Simulation summary

Calculations on Zr2Ru3NiSi2Ge (Amm2) with HSEsol yield a D(E) averaged from about 0.2 eV below to about 0.2 eV above E_F of 0.419 states/eV per atom.

With BEEF-vdW, we obtain for AgCo₃Cu₂In₂ (R3m) a total magnetic moment per atom of 0.37 Bohr magnetons per atom.

With HSE06, we obtain for CoIr₅Ta₂ (Amm2) a calculated E_g of 0.00 eV.

Calculations on ordered MnCl₀.₅I₂.₅ (Amm2) with optPBE-vdW yield a D(E) averaged from about 0.2 eV below to about 0.2 eV above E_F of 0.657 states/eV per atom, a spin polarization ratio near the Fermi energy of 98.48 % and a max. atomic spin moment m_s of 3.780 μB.